crystal	symmetry	theory	result
GeLaRuSi	P2<sub>1</sub>/m, no. 11	r²SCAN	elastic constant (C11) 225 GPa; elastic constant (C12) 95.4 GPa; elastic constant (C13) 64.3 GPa; elastic constant (C22) 166 GPa; elastic constant (C23) 72.7 GPa; elastic constant (C33) 219 GPa
AsSbSc<sub>2</sub>Zr<sub>2</sub>	I4mm, no. 107	r²SCAN	elastic constant (C11) 126 GPa; elastic constant (C12) 81.9 GPa; elastic constant (C13) 56.4 GPa; elastic constant (C33) 199 GPa; elastic constant (C44) 52.4 GPa; elastic constant (C66) 59.9 GPa
DyFe2Ge2	I4/mmm	r²SCAN	elastic constant (C11) 173 GPa; elastic constant (C12) 97.3 GPa; elastic constant (C13) 74.1 GPa; elastic constant (C33) 197 GPa; elastic constant (C44) 57.1 GPa; elastic constant (C66) 85.5 GPa
Ag<sub>2</sub>Ba<sub>6</sub>IrPd	R3, no. 146	r²SCAN	elastic constant (C15) -0.5 GPa
La4Bi2SbP	P2/m	r²SCAN+rVV10	elastic constant (C44) 49.0 GPa; elastic constant (C55) 49.1 GPa; elastic constant (C66) 35.5 GPa; elastic constant (C15) -18.2 GPa; elastic constant (C25) 18.2 GPa; elastic constant (C35) 0.2 GPa
FePd<sub>5</sub>Se	P4/mmm, no. 123	r²SCAN	elastic constant (C11) 200 GPa; elastic constant (C12) 129 GPa; elastic constant (C13) 127 GPa; elastic constant (C33) 189 GPa; elastic constant (C44) 63.7 GPa; elastic constant (C66) 65.4 GPa
C<sub>14</sub>H<sub>32</sub>I<sub>4</sub>P<sub>2</sub>Se<sub>2</sub>	P-1, no. 2	r²SCAN+rVV10	elastic constant (C11) 22.3 GPa; elastic constant (C12) 5.1 GPa; elastic constant (C13) 8.8 GPa; elastic constant (C22) 13.5 GPa; elastic constant (C23) 7.8 GPa; elastic constant (C33) 21.4 GPa
NaV(HPO4)2	C2/c	r²SCAN+U	elastic constant (C11) 64.7 GPa; elastic constant (C12) 87.8 GPa; elastic constant (C13) 28.7 GPa; elastic constant (C22) 173 GPa; elastic constant (C23) 48.0 GPa; elastic constant (C33) 181 GPa
BMg<sub>2</sub>O<sub>5</sub>Rh	Pbam, no. 55	r²SCAN	elastic constant (C44) 46.0 GPa; elastic constant (C55) 76.7 GPa; elastic constant (C66) 122 GPa
Mo<sub>2</sub>O<sub>4</sub>Zn	P1, no. 1	r²SCAN+U	elastic constant (C24) 10.8 GPa; elastic constant (C25) -2.2 GPa; elastic constant (C26) -4.9 GPa; elastic constant (C34) 7.1 GPa; elastic constant (C35) 4.1 GPa; elastic constant (C36) -5.2 GPa
InO<sub>6</sub>TaTi	P-31c, no. 163	r²SCAN	elastic constant (C11) 362 GPa; elastic constant (C12) 161 GPa; elastic constant (C13) 118 GPa; elastic constant (C33) 220 GPa; elastic constant (C44) 81.4 GPa; elastic constant (C15) 4.3 GPa
Ca2ZnAsN	P21/m	r²SCAN	elastic constant (C46) 7.1 GPa
Au<sub>8</sub>Ga<sub>2</sub>Zn	P-1, no. 2	r²SCAN	elastic constant (C45) -3.9 GPa; elastic constant (C46) -5.9 GPa; elastic constant (C56) -1.6 GPa
La<sub>2</sub>O<sub>6</sub>RhSr	P2<sub>1</sub>/c, no. 14	r²SCAN	elastic constant (C46) 10.3 GPa
O<sub>8</sub>S<sub>2</sub>SnZn	R-3, no. 148	r²SCAN	elastic constant (C15) 0.9 GPa
LuO<sub>6</sub>Sr<sub>2</sub>W	C2/m, no. 12	r²SCAN+U	elastic constant (C46) -7.8 GPa
Ca<sub>2</sub>GaRh	R3m, no. 160	r²SCAN+rVV10	elastic constant (C11) 75.4 GPa; elastic constant (C12) 54.0 GPa; elastic constant (C13) 18.2 GPa; elastic constant (C33) 29.8 GPa; elastic constant (C44) 8.7 GPa; elastic constant (C14) 3.8 GPa
CrO<sub>8</sub>SbSc<sub>2</sub>	Cmmm, no. 65	r²SCAN+U	elastic constant (C44) 69.2 GPa; elastic constant (C55) 147 GPa; elastic constant (C66) 40.6 GPa
Sr2AgZn7	P-4m2	r²SCAN	elastic constant (C11) 83.5 GPa; elastic constant (C12) 27.9 GPa; elastic constant (C13) 54.3 GPa; elastic constant (C33) 66.0 GPa; elastic constant (C44) 25.3 GPa; elastic constant (C66) 16.2 GPa
Ba<sub>2</sub>F<sub>8</sub>Sr	C2/m, no. 12	r²SCAN	elastic constant (C11) 73.4 GPa; elastic constant (C12) 37.3 GPa; elastic constant (C13) 32.8 GPa; elastic constant (C22) 110 GPa; elastic constant (C23) 56.9 GPa; elastic constant (C33) 102 GPa
Al<sub>3</sub>Ca<sub>2</sub>MgZn<sub>4</sub>	P-4m2, no. 115	r²SCAN	elastic constant (C11) 92.5 GPa; elastic constant (C12) 28.2 GPa; elastic constant (C13) 48.9 GPa; elastic constant (C33) 85.4 GPa; elastic constant (C44) 26.4 GPa; elastic constant (C66) 33.5 GPa
ZrCoAu	Cmcm	r²SCAN	elastic constant (C11) 197 GPa; elastic constant (C12) 102 GPa; elastic constant (C13) 131 GPa; elastic constant (C22) 228 GPa; elastic constant (C23) 131 GPa; elastic constant (C33) 211 GPa
ZrTeS2	P21/m	r²SCAN+rVV10	elastic constant (C44) 19.4 GPa; elastic constant (C55) 10.0 GPa; elastic constant (C66) 31.2 GPa; elastic constant (C15) -6.1 GPa; elastic constant (C25) -0.1 GPa; elastic constant (C35) 4.1 GPa
Y3Ir2Zn9	Immm	r²SCAN	elastic constant (C44) 30.6 GPa; elastic constant (C55) 62.4 GPa; elastic constant (C66) 54.0 GPa